DFT results

| Formula | Space group | Case | Functional | Remark | Theoretical E$_{g}$ [eV] |
|---|---|---|---|---|---|
| As2 Ni1 Sr1 Ti1 | I$\bar{4}$m2, No. 119 | - | HSE06 hybrid DFT | doubtful | 0.42 |
| Nb1 S6 Sn2 | P$\bar{3}$1m, No. 162 | - | r2SCAN+rVV10 | - | 0.00 |
| Cu4 Ti3 | I4/mmm, No. 139 | +1.2% biaxial strain parallel to (001) | DFT (PBEsol) | - | 0.00 |
| β′-TaRu | - | - | BLYP | - | 0.00 |